DFT results

AM05 run on rhombohedral GaAlO3 (R3c) finished: mean atomic volume = 9 Å3/atom
LDA run on orthorhombic MgCd3S4 (Amm2), uniaxial strain ε = -4.5% along [001] finished: mean atomic volume = 23 Å3/atom